With r²SCAN+rVV10, we obtain for Cs4Ta2Ni3Zn2As7 (P1) a D_calc of 6.29 g/cm3, an energy relative to competing phases of 65 meV/atom, an E_coh of 3.79 eV atom⁻¹ and an electronic DOS g(EF) of 0.21 per eV per atom. With r²SCAN, we obtain for hexagonal CoReN₂ (P-6m2) a D_calc of 10.55 g/cm3, an energy relative to competing phases of 7 meV/atom and an E_coh of 5.50 eV atom⁻¹. Calculations on tetragonal Fe₅Co₄ (I4/mmm) with r²SCAN yield a D_calc of 8.29 g/cm3, an energy relative to competing phases of 6 meV/atom, an E_coh of 4.89 eV atom⁻¹ and an electronic DOS g(EF) of 0.33 per eV per atom. Calculations on trigonal ReAu₁₁Bi₆Sb₁₂Te₆ (P-3) with r²SCAN yield a D_calc of 10.18 g/cm3, an energy relative to competing phases of 97 meV/atom, an E_coh of 2.87 eV atom⁻¹ and an electronic DOS g(EF) of 0.37 per eV per atom.